trigonal InGa7Te2Se6 in P3m1; BEEF-vdW; heat of formation -0.50 eV atom⁻¹
monoclinic In3TiSn2O6 in C2/c; MACE-MPA-0 (machine-learned potential); heat of formation -1.47 eV atom⁻¹
rhombohedral PbCd4S3Se2 in R3m; PBEsol; heat of formation -0.52 eV atom⁻¹
Sc2PtAl4Ge2 in I4/mmm; OFR2 (remark: doubtful: it includes the strain energy of another functional's geometry); heat of formation -0.70 eV atom⁻¹
BaIn2SnO6 in R-3; LDA (remark: doubtful: it includes the strain energy of another functional's geometry); heat of formation -2.28 eV atom⁻¹
tetragonal ZrNbV2Ge2 in P4mm; HSE06 (remark: doubtful: it includes the strain energy of another functional's geometry); heat of formation -0.72 eV atom⁻¹
tetragonal Ru3Co2NiAl2 in P4/mmm; PBEsol; heat of formation -0.16 eV atom⁻¹
β-diboron trioxide; LDA (remark: doubtful: it includes the strain energy of another functional's geometry); heat of formation -2.73 eV atom⁻¹; vs expt.: B2O3 (hexagonal, P3121): formation enthalpy = -1272.8 kJ/mol, or -2.6383 eV/atom (298 K)